Computed values

When tetragonal RbZnPS₄ (space group #82) is calculated with r2SCAN+rVV10, the net spin moment is 0.0 Bohr magnetons per atom.

When orthorhombic Hg₄TaCl₆ (space group #63) is calculated with r2SCAN+rVV10, the net spin moment is 0.0 Bohr magnetons per atom.

We ran r2SCAN+rVV10 on tetragonal YTl₂O (space group #129) and found that its net spin moment is 0.0 Bohr magnetons per atom.

When cubic PaSc₃Cd₄ (space group #229) is calculated with r²SCAN (remark: the magnetic order is undecided), the net spin moment is 0.4 Bohr magnetons per atom.

We ran r2SCAN+rVV10 on RbAlH2F2 (space group P4/mmm) and found that its net spin moment is 0.0 Bohr magnetons per atom.

We ran r²SCAN on cubic PdBe₃ (space group #223) and found that its net spin moment is 0.0 Bohr magnetons per atom.

When orthorhombic CaPb₂F₆ (space group #71) is calculated with PBEsol, the net spin moment is 0.0 Bohr magnetons per atom.

We ran r²SCAN on orthorhombic BaTiOF₄ (space group #57) and found that its net spin moment is 0.0 Bohr magnetons per atom.

When trigonal Nb₈MoC₈ (space group #162) is calculated with PBEsol, the net spin moment is 0.0 Bohr magnetons per atom.

We ran HSE06 on rhombohedral BaSrBiTaO₆ (space group #146) and found that its net spin moment is 0.0 Bohr magnetons per atom.

When monoclinic AuBr₂Cl (space group #12) is calculated with r2SCAN+rVV10, the net spin moment is 0.0 Bohr magnetons per atom.

When LaBe2N2 (space group P4/mbm) is calculated with r²SCAN, the net spin moment is 0.0 Bohr magnetons per atom.

When cubic PdIn (space group #221) is calculated with r²SCAN, the net spin moment is 0.0 Bohr magnetons per atom.

We ran r2SCAN+rVV10 on rhombohedral MgSeCl₆ (space group #148) and found that its net spin moment is 0.0 Bohr magnetons per atom.

When cubic Li₂BeSi (space group #216) is calculated with r²SCAN, the net spin moment is 0.0 Bohr magnetons per atom.

We ran r2SCAN+rVV10 on tetragonal YNi₂Ge₂ (space group #139) and found that its net spin moment is 0.0 Bohr magnetons per atom.

We ran r2SCAN+rVV10 on triclinic LaTe₂O₅Cl (space group #2) and found that its net spin moment is 0.0 Bohr magnetons per atom.

We ran r²SCAN on α-Bi₂O₂(SeO₃) and found that its net spin moment is 0.0 Bohr magnetons per atom.

We ran r²SCAN on LuAg2Si2 (space group I4/mmm) and found that its net spin moment is 0.0 Bohr magnetons per atom.

When trigonal HfZrBI₂ (space group #156) is calculated with optB86b-vdW, the net spin moment is 0.0 Bohr magnetons per atom.

When orthorhombic TaNb₂SnH (space group #40) is calculated with r²SCAN, the net spin moment is 0.0 Bohr magnetons per atom.

We ran r²SCAN on monoclinic CuZnS₄ (space group #14) and found that its net spin moment is 0.0 Bohr magnetons per atom.

We ran r²SCAN on Ba2BiNbO6 (space group R-3) and found that its net spin moment is 0.0 Bohr magnetons per atom.

When alpha-GaGeTe is calculated with rev-vdW-DF2, the net spin moment is 0.0 Bohr magnetons per atom.